Simulation summary

DFT-HSE06 predicts that Mg₄TaO₅ (I4/m, no. 87) has a lowest zone-center optical phonon frequency (negative if imaginary) of 60.39 cm^-1.